DFT results

crystal & space group & system & functional & remark & result & expt. \\
\hline
Pt4Cu3 & R3 & - & r²SCAN & - & a-axis lattice constant 7.132 Å; cell length c 6.597 Å; calculated density 16.64 g/cc; mean nearest-neighbor separation 2.664 Å & - \\
Mg$_{4}$LaZn & P4/mmm, #123 & - & HSE & - & calculated VBM–CBM gap 0.00 eV & - \\
Y4Ge2Br3Cl & Cm & - & rVV10 & - & volume per atom 28.6 A^3/atom & - \\
RhCuTe4 & P2/m & -0.8% uniaxial strain along [100] & SevenNet-l3i5 (machine-learned potential) & - & lowest zone-center optical phonon frequency (negative if imaginary) 35.61 1/cm & - \\
Hf2Nb2CN3 & Pmmm & - & LDA & - & DOS near E$_{F}$ (about ±0.2 eV) 0.379 states/eV per atom & - \\
Al2CF2 & P-3m1 & - & HSE & - & calculated minimum direct band gap 2.162 eV & - \\
Ba3Ga4O9 & R-3m & - & rVV10 & - & calculated minimum direct band gap 2.083 eV & - \\
Li$_{2}$MgGeSeS$_{3}$ & P1, #1 & - & r²SCAN & - & mean electronic dielectric constant ε$_{∞}$ 4.293; static refractive index n(0) averaged over directions 2.072 & - \\
NaMgAsO4 & I-4 & at 20 GPa & r2SCAN+D3(BJ)-ATM & - & static ε$_{r}$ 5.2 & - \\
Mg2La3Ga & Cmmm & - & r²SCAN & - & formation energy per atom -0.30 eV per atom & - \\
TiRu$_{3}$ & Pm-3m, #221 & - & r²SCAN & - & a-axis lattice constant 3.825 Å; calculated density 10.41 g/cc; mean nearest-neighbor separation 2.705 Å & - \\
anatase titanium dioxide & I4$_{1}$/amd, #141 & -0.8% uniaxial strain parallel to [001] & DD-RSH-CAM & - & calculated minimum direct band gap 5.028 eV & unstrained TiO2 (anatase, I41/amd): smallest direct gap 3.5 eV \\
MgAu$_{2}$ZnAl & P3m1, #156 & - & r²SCAN & - & (ρλ)_c 15.57 10⁻¹⁶ Ω m² & - \\
Al$_{3}$PAs$_{2}$ & Imm2, #44 & - & GGA-PBEsol & - & hole eff. mass (directional harmonic avg.) 0.271 m0; Hill shear modulus 41.56 GPa; Hill-averaged Young's modulus 105.7 GPa; polycrystalline Poisson's ratio ν (Hill average) 0.271; hardness (Vickers, empirical estimate) 6.276 GPa & - \\
ordered Na$_{1.5}$Li$_{0.5}$Se & P-4m2, #115 & - & GGA-PBEsol & - & B$_{0}$ 27 GPa & - \\
MoB$_{3}$ (molybdenum triboride) & R-3m, #166 & - & r²SCAN & without LO-TO splitting & highest-frequency Γ mode without LO–TO splitting 962 1/cm & - \\